{"compound": "wurtzite BeO", "space_group": "P63mc", "system": "Sb on Be's site", "method": "DD-RSH-CAM", "remark": "the host's gap may be too wide", "trap level E_t − E_v (0/+1) [eV]": 7.26, "donor ionization energy (0/+1) [eV]": 4.41, "acceptor ionization energy (−1/0) [eV]": 7.85, "trap depth E_c − E_t (−1/0) [eV]": 3.83}